Computed values

r2SCAN+rVV10 gives the reaction GaMe3 → GaMe2* + Me* (GaMe3 = trimethylgallium) at a full inhibitor layer of aniline (bound by aniline → C6H6N* + ½ H2; 2.6 per nm²) on pristine Mo(110) (in-plane cell area 1.54 nm²) (remark: an unconfirmed saddle; the inhibitors move aside, over an unknown barrier) a d(Ga–C) of the reacting pair at the TS of 2.20 Å, a d(Ga–Mo) of the reacting pair at the TS of 3.20 Å and a d(C–Mo) of the reacting pair at the TS of 2.81 Å.